{"compound": "hexagonal close-packed Ar", "system": "under an applied pressure of 2 GPa", "method": "G0W0+BSE", "Eb (lowest direct exciton) [eV]": 1.811, "energy of the first bright exciton [eV]": 11.63, "n_BSE(589 nm)": 1.425, "measured": "Ar (solid, Fm-3m) at ambient pressure: exciton binding energy 2.1 eV (Frenkel exciton, gap minus lowest exciton energy), refractive index 1.29 (at 488 nm, 60 K)"}
{"compound": "MgC₂", "space_group": "C2/m, no. 12", "method": "G0W0+BSE", "Eb (lowest direct exciton) [eV]": 0.743, "energy of the first bright exciton [eV]": 4.819, "n_BSE(589 nm)": 2.148}
{"compound": "ZnMg₃O₄", "space_group": "Imm2, no. 44", "method": "HSE06+BSE", "Eb (lowest direct exciton) [eV]": 0.581, "n_BSE(589 nm)": 1.817}
{"compound": "MgCO3", "space_group": "P321", "method": "G0W0+BSE", "Eb (lowest direct exciton) [eV]": 3.039, "energy of the first bright exciton [eV]": 7.199, "n_BSE(589 nm)": 1.648, "measured": "MgCO3 (trigonal): refractive index 1.7 (at 589 nm, higher of two listed values)"}
{"compound": "RbClF", "space_group": "I4/mmm, no. 139", "system": "fixed KClF cell", "method": "HSE06+BSE", "Eb (lowest direct exciton) [eV]": 3.320, "energy of the first bright exciton [eV]": 3.969}
{"compound": "AgNaF₆", "space_group": "R3̄m, no. 166", "system": "under an applied pressure of 1.5 GPa", "method": "HSE06+BSE", "Eb (lowest direct exciton) [eV]": 2.655, "energy of the first bright exciton [eV]": 2.275}
{"compound": "rock-salt CaO", "space_group": "Fm-3m", "system": "+1% biaxial strain in the (110) plane", "method": "HSE06+BSE", "Eb (lowest direct exciton) [eV]": 0.487, "energy of the first bright exciton [eV]": 5.112, "n_BSE(589 nm)": 2.023, "measured": "unstrained CaO (lime, cubic, Fm-3m): refractive index 1.837 (at 589 nm)"}
{"compound": "AuRbO₂", "space_group": "C2/m, no. 12", "system": "fixed KAuO₂ cell", "method": "HSE06+BSE", "Eb (lowest direct exciton) [eV]": 1.895}